Calculated properties

1. MoW2S3Se3 (space group Cm, #8): DFT (LDA) (remark: doubtful: it includes the strain energy of another functional's geometry) formation energy per atom -0.83 eV/atom
2. Zr6In3CAs2 (space group Cm): DFT-HSE06 formation energy per atom -0.76 eV/atom
3. VBaN3 (space group Cmcm, #63): PET-OMat-S (machine-learned potential) formation energy per atom -0.89 eV/atom
4. In2Pd (space group I4/mcm, #140): vdW-DF3-opt2 formation energy per atom -0.38 eV/atom
5. CuTiSi2 (space group P4/nmm, #129): DFT-PBEsol formation energy per atom -0.53 eV/atom
6. Sc4Ba3O9 (space group R-3m, #166): DFT-PBEsol formation energy per atom -3.33 eV/atom
7. SrCa5Ge2O2 (space group I4/mmm): DFT-r2SCAN formation energy per atom -1.70 eV/atom
8. SnZnSSe (space group P2/m, #10): DFT-r2SCAN formation energy per atom -0.45 eV/atom
9. LiCsSeO4 (space group F-43m, #216): LAK formation energy per atom -1.62 eV/atom
10. Pd2SrBaAs2 (space group P-3m1, #164): optB88-vdW formation energy per atom -1.00 eV/atom
11. Bi2K5Cs (space group P3m1, #156): DFT-r2SCAN formation energy per atom -0.50 eV/atom
12. Sn2Cu3S2 (space group R-3m, #166): DFT-HSE06 formation energy per atom -0.04 eV/atom
13. Ga4NAs2Sb (space group I-4, #82): DFT (LDA) formation energy per atom -0.23 eV/atom
14. Ru3Ir (space group Pmmm, #47): DFT-PBEsol formation energy per atom 0.03 eV/atom
15. Fe2Ni4MgHgN2 (space group I4/mmm): MACE-MPA-0 (machine-learned potential) formation energy per atom -0.07 eV/atom
16. WMo2Cr3B6 (space group C2, #5): DFT-r2SCAN formation energy per atom -0.42 eV/atom